Calculated properties

| Formula | Symmetry | Theory | Calculated electronic band gap [eV] |
|---|---|---|---|
| C16H16N2S4 | #2 | HISS | 3.30 |